{"formula": "K3CeTb2S6", "sg": "C2/m", "xc": "r2SCAN+rVV10", "m*_DOS (electrons) [mₑ]": 1.1, "effective density of states in the conduction band at room temperature [per cm³]": 2.7e+19, "splitting between the lowest CB and the next like-spin CB [eV]": 0.17, "opposite-spin CB edge relative to the overall CB minimum [eV]": 0.06, "effective hole mass for density of states calculations [mₑ]": 20, "valence-band effective DOS at room temperature [per cm³]": 2.3e+21}
{"formula": "NbNi2Pt8", "sg": "C2/m", "xc": "r2SCAN", "calculated band gap [eV]": 0.0}
{"formula": "Ag2Au3Ga2", "sg": "C2/m", "xc": "r2SCAN", "mean Bader basin volume V_Bader of Ag [Å3]": 17.4, "mean Bader basin volume V_Bader of Au [Å3]": 20.2, "mean Bader basin volume V_Bader of Ga [Å3]": 13.3}
{"formula": "Na3RhF6", "sg": "P21/c", "xc": "r2SCAN", "E_form [eV/atom]": -2.6}